| compound | space group | theory | result |
|---|---|---|---|
| Ba4LaIr3O12 | C2/m, monoclinic | r2SCAN | nearest neighbours (Ir–O) 1.92 Å; nearest neighbours (La–O) 2.32 Å; nearest neighbours (Ba–O) 2.72 Å |
| LaMgAuP2 | P3m1 | r2SCAN | nearest neighbours (Au–P) 2.55 Å; nearest neighbours (Mg–P) 2.55 Å; nearest neighbours (La–P) 2.95 Å |
| AgAuS2 | C2/m, monoclinic | r²SCAN+rVV10 | nearest neighbours (Au–S) 2.38 Å; nearest neighbours (Ag–S) 2.45 Å |
| ZrSn2O6 | P-31m | r2SCAN | nearest neighbours (Sn–O) 2.07 Å; nearest neighbours (Zr–O) 2.13 Å |